First-principles data

dissociative ionization of gaseous SiFClBr into SiFBr + Cl⁺ + 2 e⁻ by electron impact was studied in B2GP-PLYP-D3(BJ)//ωB97X-D3(BJ) (remark: not checked against measurements), where its thermochemical threshold energy at 0 K equals 15.66 eV.